* isolated Pd⁰–Ta⁰ atom pair, state: lowest found, energy reference: free atoms: scalar-relativistic LDA (remark: not checked against measurements; lacks spin-orbit coupling, which matters here) potential energy of interaction with the atoms 1.1 Å apart 137.5 eV, potential energy of interaction with the atoms 1.2 Å apart 83.15 eV, potential energy of interaction with the atoms 1.3 Å apart 49.33 eV, potential energy of interaction with the atoms 1.4 Å apart 28.24 eV, potential energy of interaction with the atoms 1.5 Å apart 15.12 eV, potential energy of interaction with the atoms 1.6 Å apart 7.008 eV
* isolated Sr⁰–Bi⁰ atom pair, state: lowest found, energy reference: free atoms: scalar-relativistic Hartree-Fock (remark: not checked against measurements; lacks spin-orbit coupling, which matters here) potential energy of interaction with the atoms 1.1 Å apart 202.0 eV, potential energy of interaction with the atoms 1.2 Å apart 138.9 eV, potential energy of interaction with the atoms 1.3 Å apart 97.01 eV, potential energy of interaction with the atoms 1.4 Å apart 68.46 eV, potential energy of interaction with the atoms 1.5 Å apart 48.65 eV, potential energy of interaction with the atoms 1.6 Å apart 34.80 eV
* an isolated pair of neutral Ca and V atoms, lowest electronic state found, relative to the separate atoms: scalar-relativistic LDA (remark: not checked against measurements) potential energy of interaction with the atoms 1.8 Å apart 0.402 eV, potential energy of interaction with the atoms 2 Å apart -0.738 eV, potential energy of interaction with the atoms 2.2 Å apart -1.233 eV, potential energy of interaction with the atoms 2.4 Å apart -1.403 eV
* isolated Ar⁰–Pt⁰ atom pair, state: lowest found, energy reference: free atoms: scalar-relativistic LDA (remark: not checked against measurements) potential energy of interaction with the atoms 0.3 Å apart 8098.6 eV, potential energy of interaction with the atoms 0.35 Å apart 5435.9 eV, potential energy of interaction with the atoms 0.4 Å apart 3758.8 eV, potential energy of interaction with the atoms 0.45 Å apart 2653.1 eV, potential energy of interaction with the atoms 0.5 Å apart 1916.8 eV, potential energy of interaction with the atoms 0.6 Å apart 1069.2 eV